- PtH4 in I41md, -2% biaxial strain in the (001) plane: DFT (PBEsol) (remark: without LO-TO splitting) maximum zone-center phonon frequency (no LO-TO splitting) 2293 cm^-1
- NaLaTi2O6 in P4/mmm: SevenNet-0 (machine-learned potential) compression modulus 173 GPa